Simulation summary

r²SCAN on r²SCAN+rVV10 geometries predicts that a surface Cu atom (bonded to 9 Cu, and to Cl of the adsorbate; 0.1 Å above the adsorbate-free surface's top heavy atom; one of 3 alike) beside the adsorbed product of the step AlCl3 → AlCl2* + Cl* on adsorbate-free Cu (111) facet (coverage 1.14 per nm²) (remark: the product may have lower forms) has a Bader charge of Cu (ground state) of 0.14 e, a Bader charge of Cu (with the core hole, counting its charge) of 0.64 e and a range of the initial-state Cu 2p3/2 shifts over the like atoms (highest less lowest) of 0.06 eV.